Simulation summary

- KPbLaF6 (#174): r2SCAN, static, by perturbation theory powder-averaged static SHG coefficient 0.25 pm/V, largest zero-frequency second-harmonic coefficient d for co-polarized fields 0.36 pm/V
- H2Si2O3 (#43): r2SCAN, static, by perturbation theory powder-averaged static SHG coefficient 0.63 pm/V, largest zero-frequency second-harmonic coefficient d for co-polarized fields 0.80 pm/V
- LiAlH4 (#82): r2SCAN, static, by perturbation theory powder-averaged static SHG coefficient 0.58 pm/V, largest zero-frequency second-harmonic coefficient d for co-polarized fields 0.79 pm/V
- ZnAlSbTe (#31): r2SCAN, static, by perturbation theory powder-averaged static SHG coefficient 52.59 pm/V, largest zero-frequency second-harmonic coefficient d for co-polarized fields 72.91 pm/V
- Rb2NbOCl5 (#107): r2SCAN, static, by perturbation theory powder-averaged static SHG coefficient 1.33 pm/V, largest zero-frequency second-harmonic coefficient d for co-polarized fields 3.21 pm/V
- MgZnTe2 (#115): r2SCAN, static, by perturbation theory powder-averaged static SHG coefficient 20.96 pm/V, largest zero-frequency second-harmonic coefficient d for co-polarized fields 28.63 pm/V
- Bi2Ti3As2O12 (#146): r2SCAN, static, by perturbation theory powder-averaged static SHG coefficient 12.33 pm/V, largest zero-frequency second-harmonic coefficient d for co-polarized fields 17.92 pm/V
- LiNbO3-type MgTiO3 (#161): r2SCAN, static, by perturbation theory powder-averaged static SHG coefficient 11.53 pm/V, largest zero-frequency second-harmonic coefficient d for co-polarized fields 22.41 pm/V